DFT results

Calculations on TlCrGeTe3 (space group P21/m) with r2SCAN+rVV10 yield an average Bader charge of Tl of 0.49 e, an average Bader charge of Cr of 1.03 e, an average Bader charge of Ge of 0.29 e and an average Bader charge of Te of -0.61 e.
With r²SCAN, we obtain for Zr2MnAl (space group No. 123) an orbital-resolved DOS at EF for Zr 4d (eV⁻¹ per Zr atom) of 0.66, an orbital-resolved DOS at EF for Mn 3d (eV⁻¹ per Mn atom) of 0.37 and an orbital-resolved DOS at EF for Al 3p (eV⁻¹ per Al atom) of 0.20.